First-principles data

Compound	Space group	Method	Formation energy from the elements [eV per atom]
Tl2SrSb4O12	R-3	r²SCAN+rVV10	-1.76
Zn15Hf16OsO48	R3	r²SCAN	-2.82